With r2SCANh, we obtain for BaCaTaN3 [Cc, no. 9] a formation energy of -1.4 eV per atom.
Calculations on Na2AgSb2 [C2/m, no. 12] with r2SCAN+rVV10 yield a formation energy of -0.3 eV per atom.
Calculations on Sb2Te2S [R-3m, no. 166] with r2SCAN+rVV10 yield a formation energy of -0.2 eV per atom.
With r²SCAN, we obtain for Sn18Ge5 [I-43m, no. 217] a formation energy of 0.1 eV per atom.
Calculations on Zn4NiO5 [P1, no. 1] with r2SCAN+U yield a formation energy of -1.5 eV per atom.
With GGA-PBEsol, we obtain for Ag3TeSe2 [Imm2, no. 44] a formation energy of 0.0 eV per atom.
With r²SCAN, we obtain for Rb3MgTiBr9 [P6322, no. 182] a formation energy of -1.7 eV per atom.
Calculations on V2SiAs [P-6m2] with GGA-PBEsol yield a formation energy of -0.4 eV per atom.
With r²SCAN, we obtain for SrCaLuInTe4 [P2/m, no. 10] a formation energy of -1.5 eV per atom.
With r2SCAN+rVV10, we obtain for PF3 [Pna21] a formation energy of -2.5 eV per atom.
Calculations on Li3VO4 [I-42m, no. 121] with r2SCAN+U yield a formation energy of -2.5 eV per atom.
Calculations on Mg2Ge3O8 [P63mc, no. 186] with r²SCAN yield a formation energy of -2.2 eV per atom.
Calculations on Mo5Ru3Al2 [P4/mmm, no. 123] with r²SCAN yield a formation energy of -0.3 eV per atom.
Calculations on Th3P4-type Th3Sb4 with HSE yield a formation energy of -1.1 eV per atom.
Calculations on PbGe2O6 [P-31m, no. 162] with r2SCAN+rVV10 yield a formation energy of -1.6 eV per atom.
Calculations on Mn2PtO6 [Pnnm, no. 58] with r2SCAN+U yield a formation energy of -1.5 eV per atom.
With r2SCAN+rVV10, we obtain for Zn4In2O7 [P63/mmc, no. 194] a formation energy of -1.7 eV per atom.
With r2SCAN+rVV10, we obtain for In2NbS2 [R3m, no. 160] a formation energy of -0.9 eV per atom.
With r2SCAN+rVV10, we obtain for Sc2TcCu [Fm-3m, no. 225] a formation energy of -0.2 eV per atom.
Calculations on Cu2Te [P-3m1] with r2SCAN+rVV10 yield a formation energy of 0.0 eV per atom. Experimentally, Cu2Te (phase not stated) has a formation enthalpy of -10 kcal/mol (298 K).
With r²SCAN, we obtain for TiV2W [Fm-3m] a formation energy of 0.0 eV per atom.
With r2SCAN+rVV10, we obtain for In5Ge5Si5AsP4 [Pmn21, no. 31] a formation energy of -0.2 eV per atom.
Calculations on Sr3PbHf4Ge4O20 [P-1, no. 2] with r²SCAN yield a formation energy of -2.9 eV per atom.
With r²SCAN, we obtain for BeAl2SiO6 [P21/c] a formation energy of -3.1 eV per atom.